DFT results

| Compound | Case | Functional | Remark | Result |
|---|---|---|---|---|
| SiCl2I2 adsorbed on Ni-terminated δ-Ni2Si(100) (axes b < a < c) | - | rev-vdW-DF2 | some starts fell apart, so it may be short-lived | adsorption-induced change in zero-point energy 0.01 eV; net charge of the adsorbed species by Bader analysis 0.08 e; ΔWF on adsorption, 1.05 nm² per adsorbate -0.61 eV; highest harmonic vibrational frequency of the adsorbate 562 cm⁻¹ |
| unsupported (111) nanosheet comprising 5 cationic layers of m-ZrO2 (P21/c) | with 1 adsorbed NH3 per face in a 49 Å² surface unit cell | r²SCAN+rVV10 | not checked against measurements; sensitive to the arrangement of H | magnitude of the vacuum potential step across the slab 0.00 eV; ionisation potential shift relative to the clean slab (measured from the bulk valence band maximum, averaged over the two faces) -1.14 eV |